formula; space group; case; functional; remark; result
m-ZrO2 (-111) slab in vacuum (P21/c, 5 cation layers); -; 1 HCl adsorbed on each surface per 44 Å² cell; r²SCAN+rVV10; not checked against measurements; "surface energy (mean of both faces, relative to the crystal and free HCl at 0 K) 0.58 J/m²; energy with respect to the bulk monoclinic (P21/c) phase and isolated HCl at 0 K 161.8 meV per cation; ΔE per adsorbed HCl with respect to the clean film (negative when adsorption is favored) -2.156 eV"
a free-standing (100) film of 6 cation layers cut from antipolar orthorhombic (Pbca) HfO2; -; indexed on a 10.0 × 5.2 × 5.0 Å cell, with 3 H2O taken up on each face per 26 Å² cell; PBEsol on r²SCAN+rVV10 geometries; the same calculation in r2SCAN+rVV10 missed its lab check; "surface energy (mean of both faces, relative to the crystal and free H2O at 0 K) -0.55 J/m²; ΔE per adsorbed H2O with respect to the clean film (negative when adsorption is favored) -1.365 eV"
T-phase (P42/nmc) Hf0.5Zr0.5O2 (101) film with 5 layers of metal ions and vacuum on both sides; -; 1 peroxo-type O adatom(s) per 45 Å² surface cell on each side, layer-by-layer Hf/Zr ordering, indices of the 3.6 × 3.6 × 5.2 Å bulk cell; LDA on r²SCAN+rVV10 geometries; not checked against measurements; "surface energy (mean of both faces, relative to the crystal and free O2 at 0 K) 1.27 J/m²; energy with respect to the bulk monoclinic (P21/c) phase and isolated O2 at 0 K 440.8 meV per cation; total energy of the corresponding bulk phase relative to the bulk m-phase (P21/c) 84.7 meV per cation; peroxide formation energy per added O, referenced to the clean slab and O2 (negative = exothermic) -0.502 eV; unsigned vacuum potential jump ΔV_vac between opposite faces 0.01 eV"
a free-standing (110) film of 5 cation layers cut from α-PbO2-type (Pbcn) TiO2; -; indexed on a 4.5 × 5.5 × 4.9 Å cell, bare; one-shot HSE06 on r²SCAN+rVV10 orbitals and geometries; not checked against measurements; surface energy (mean of both faces) 1.01 J/m²
wurtzite GaN (0001) slab model (space group P63mc, 6 cation layers, no substrate); -; 2 by 2 cell, the positive face taking up 3 Cl⁻ and the negative face the same number of H⁺ for every 35 Å²; LDA on r²SCAN+rVV10 geometries; not checked against measurements; "surface energy (mean of both faces, relative to the crystal and free HCl at 0 K) -0.12 J/m²; energy relative to bulk wurtzite (P63mc) and isolated HCl at 0 K -22.3 meV per cation; ΔE per surface charge pair added by HCl uptake, vs. the bare slab (negative if favorable) -4.890 eV"
HfSi; #62; (101) surface, outer planes as cut: Hf/HfSi/Si/Si at depths of 0.0/1.1/1.5/2.3 Å, axes: 6.9 × 3.8 × 5.2 Å; RPBE//rev-vdW-DF2; not checked against measurements; surface energy 2.22 J/m²
free-standing rock-salt (Fm-3m) ZnO(110) slab with 3 cation layers; -; without adsorbed species; r²SCAN on r²SCAN+rVV10 geometries; "not checked against measurements; unsure, as the film's gap is nearly or fully closed in r2SCAN+rVV10; it may have no barrier to the lower form; only metastable"; "surface energy (mean of both faces) 1.94 J/m²; energy relative to bulk wurtzite (P63mc) 1240.3 meV per cation; unsigned vacuum potential jump ΔV_vac between opposite faces 0.00 eV"
Pt2Si; I4/mmm; (301) surface, outer planes as cut: Pt/Pt/Si/Pt at depths of 0.0/0.6/1.0/1.3 Å, axes: 4.0 × 4.0 × 6.0 Å; RPBE//rev-vdW-DF2; not checked against measurements; surface energy (at mid-range chemical potentials) 1.61 J/m²
ScAl3; -; (223) surface, L12 structure, unreconstructed, vicinal to (111), lowest-energy edge termination in PBEsol at midway chemical potentials, whose least coordinated atom is Sc with 7 neighbours, with 0.33 more Sc atoms per period than the crystal and its terraces would have; LDA on rescaled PBEsol geometries; not checked against measurements; surface energy (chemical potentials midway between the pure elements' limits) 1.59 J/m²
substrate-free alpha-Al2O3 film (R-3c corundum) with (01-12) orientation and 8 layers of cations; -; planes indexed in a 4.8 × 4.8 × 13.0 Å lattice, strained by +2% along both in-plane axes, bare surfaces; r²SCAN+rVV10; not checked against measurements; "surface energy (mean of both faces, relative to the equally strained crystal) 2.13 J/m²; energy relative to the bulk α (corundum, R-3c) phase without strain 446.1 meV per cation; energy of the equally strained crystal that it was cut from relative to the bulk α (corundum, R-3c) phase without strain 25.0 meV per cation; unsigned vacuum potential jump ΔV_vac between opposite faces 0.00 eV"
a free-standing (11-20) film of 8 cation layers cut from wurtzite (P63mc) AlN; -; bare; one-shot HSE06 on r²SCAN+rVV10 orbitals and geometries; not checked against measurements; "surface energy (mean of both faces) 2.45 J/m²; energy relative to bulk wurtzite (P63mc) 510.9 meV per cation"